| crystal | case | functional | remark | ¹⁷O NMR quadrupolar coupling parameter C_Q [MHz] |
|---|---|---|---|---|
| InGaZnO$_{4}$ (amorphous) | O atom (bonded to 2 In and 2 Zn; 3.12 Å from the defect) at an O vacancy holding one H (charge -1; as H on metal; the missing O was bonded to 2 Ga and 1 Zn; nearest metals Ga at 1.9 Å, Zn at 2.5 Å, Ga at 2.9 Å, Ga at 3.1 Å and In at 3.6 Å) | LAK on r2SCAN geometries | such values missed their lab check; a learned potential made the glass; metals trap two of the electrons, and in HSE06 such forms are almost never as stable as charge +1; includes a lasting rearrangement of the glass; the sign means little, as η is near 1 | -1.97 |